VTa8 in I4/mmm, on the lattice of VMo8 by vdW-DF2 -> theoretical E_gap 0.00 eV